Calculated properties

DFT-r2SCAN gives Cl solute at the 52.2° asymmetric (3 -4 0)/(2 -11 10) boundary, Σ75, in FCC Cu (lowest-energy solute arrangement identified, 8.34 per nm²) (remark: not checked against measurements; the solute changed the boundary's structure) an average segregation energy per solute atom, referenced to the solute's most stable site in bulk Cu (negative = bound) of -2.34 eV.